First-principles data

When the (110) surface plane of LiZrRhSn (F4̄3m) (9.0 Å thick film) is calculated with HISS+SOC, the electron affinity χ is 2.97 eV.
When a neutral vacancy on the Mn sublattice (V_Mn) in TaNbMoMn (F4̄3m) (periodic cell with 32 atoms) is calculated with optPBE-vdW, the density of states within about 0.4 eV of the Fermi energy is 0.785 states/eV per atom.
We ran HISS on a neutral Ta vacancy in Ti8Ta2C5 (P-1) (30-atom cell) and found that its density of states within about 0.4 eV of the Fermi energy is 0.422 states/eV per atom.
When the (110) surface of RuAl8 (I4/mmm) (11.9 Å film) is calculated with r2SCAN meta-GGA, the density of states within about 0.2 eV of the Fermi energy is 0.461 states/eV per atom.
We ran HSE06 hybrid DFT on the (11-20) surface of Sc4PtCu2Al (R-3m) (4.6 Å film) and found that its density of states within about 0.2 eV of the Fermi energy is 0.756 states/eV per atom.
When the (101) surface plane of SrNi₄In₂ (I4/mcm) (8.3 Å thick film) is calculated with DFT (PBEsol), the density of states within about 0.2 eV of the Fermi energy is 0.847 states/eV per atom.
When an Al-on-Ta substitution (Al_Ta) in Ta₂GaC MAX phase (on 1 of 16 sublattice sites) is calculated with r2SCAN meta-GGA (remark: doubtful: it includes the strain energy of another functional's geometry), the substitution energy is 1.64 eV.
We ran DFT (PBEsol) on a neutral vacancy on the Zn sublattice (V_Zn) (site 1 of 2) in ordered Mg₀.₂₅Zn₀.₇₅O (I4/mmm) (pure-element reservoirs, 40-atom supercell) and found that its ΔEf is 3.69 eV.